Calculated properties

SrNiSn3 (Pmn21) / r²SCAN / average net Bader charge per Sr atom: 1.33 e / average net Bader charge per Ni atom: -0.63 e / average net Bader charge per Sn atom: -0.24 e